Calculations on a surface Zn atom (bonded to 3 O, and to O of the adsorbate; 1.1 Å below the adsorbate-free surface's top heavy atom) beside the adsorbed product of the step O-ZnEt* + H2O → O-Zn(OH)* + C2H6 (earlier: ZnEt2 binds at O-H and loses Et as C2H6) on amorphous InGaZnO4 with 6.9 OH per nm² (coverage 0.86 per nm²) with r²SCAN ΔSCF on r²SCAN+rVV10 geometries (remark: its lab check passed, but had no case like this; one small patch, and a learned potential made the glass; the surface is metastable, as it has a lower form; its calibration, in a metal, may not carry over; the product may have lower forms) yield a Zn 2p3/2 BE (vs. E_vac of the adsorbate-free surface, one-point calibration to experiment) of 1026.21 eV. With r²SCAN ΔSCF on r²SCAN+rVV10 geometries, we obtain for a surface Zn atom (bonded to 3 O, and to N of the adsorbate; 0.2 Å above the adsorbate-free surface's top heavy atom) beside the adsorbed product of the step SiMe3(NMe2) → SiMe3* + NMe2* on bare w-ZnO(10-10) (surface coverage 0.75 nm⁻²) (remark: its lab check passed, but had no case like this; its calibration, in a metal, may not carry over; the product may have lower forms) a Zn 2p3/2 BE (vs. E_vac of the adsorbate-free surface, one-point calibration to experiment) of 1026.90 eV.